Calculated properties

Th5Ag2Sb (I4/mcm), (310)-oriented surface | r2SCAN+rVV10 | surface energy per unit area: 1.3 J/m2
Cu4S3 (P63/m), (0001)-oriented surface | r²SCAN | surface energy per unit area: 0.4 J/m2
RuGe (Pm-3m), (100) surface | r²SCAN | surface energy per unit area: 1.4 J/m2
Ga2AlN3 (Cmc21), (130) surface | r2SCAN+rVV10 | surface energy per unit area: 2.2 J/m2
SrHf2(CN2)5 (Pmmm), (010)-oriented surface | r²SCAN | surface energy per unit area: 0.4 J/m2
TlLa16Ir15O48 (P-1), (100) surface | r²SCAN | surface energy per unit area: 1.2 J/m2
Cu6GaGe (Pmm2), (100)-oriented surface | r²SCAN | surface energy per unit area: 1.2 J/m2
Ni4GeP (Pnma), (114)-oriented surface, spin polarisation off | r²SCAN | surface energy per unit area: 1.3 J/m2
ordered Ge0.125Si0.875 (I-42m), (114)-oriented surface | r2SCAN+rVV10 (remark: may be polar) | surface energy per unit area: 1.7 J/m2
NbRh (P4/mmm), (101)-oriented surface | r²SCAN | surface energy per unit area: 2.4 J/m2
SrAl2ThO6 (P4/mmm), (111)-oriented surface | r²SCAN | surface energy per unit area: 1.6 J/m2
ScPtGe (Pnma), (101)-oriented surface | r²SCAN | surface energy per unit area: 1.4 J/m2